DFT results

Q: What does GGA-PBEsol give for triclinic ordered MgAs₀.₇₅P₁.₂₅ in P1?
A: The incompressibility is 52 GPa.

Q: What does GGA-PBEsol give for rhombohedral ordered Mg₀.₂₅Cd₀.₇₅Te₀.₂₅Se₀.₇₅ in R3m?
A: The incompressibility is 47 GPa.

Q: What does r²SCAN give for Cd3ZnS3Te in Pm?
A: The incompressibility is 58 GPa.

Task: estimate the GGA-PBEsol result for Ti4GaC2Se in P-6m2.
Answer: incompressibility 159 GPa

Task: estimate the PET-OMat-S+D3(BJ) (machine-learned potential) result for rhombohedral Ag₃Cs₃AsP in R3m.
Answer: incompressibility 20 GPa

Task: estimate the MEAM (force field) result for tetragonal MnFe₂CoNi₂ intermetallic in P4/mmm.
Answer: incompressibility 183 GPa

Q: What does MACE-MPA-0 (machine-learned potential) give for Cu4Hg2SiGeS4Se4 in P1?
A: The incompressibility is 60 GPa.

Q: What does GGA-PBEsol give for Ti5TaCo4 in P4/mmm?
A: The incompressibility is 177 GPa.

Task: estimate the MACE-MPA-0 (machine-learned potential) result for monoclinic BiSc₃SbTe in C2.
Answer: incompressibility 61 GPa

Q: What does PET-OMAD-S (machine-learned potential) give for orthorhombic Rb₂CaSn intermetallic in Cmcm?
A: The incompressibility is 9 GPa.

Task: estimate the r²SCAN result for tetragonal Ti₅Fe₄Rh intermetallic in P4/mmm (remark: doubtful).
Answer: incompressibility 62 GPa

Task: estimate the CHGNet 0.3.0+D3(BJ) (machine-learned potential) result for monoclinic HfMoO₅ (hafnium molybdenum oxide) in C2/c.
Answer: incompressibility 40 GPa